Calculated properties

Crystal & Space group & System & Functional & Ionization potential (IP) [eV] \\
\hline
lanthanum disilicate (110) & C2/m & 5.7 Å film & r²SCAN+D4 & 5.50 \\